triclinic PdFe$_{2}$Cu$_{2}$Ni$_{2}$ (space group P$\bar{1}$) by HISS (remark: doubtful: it includes the strain energy of another functional's geometry) → energy of mixing from PdCu4Ni2 and PdFe4Ni2 in the P-1 structure -118.8 meV/atom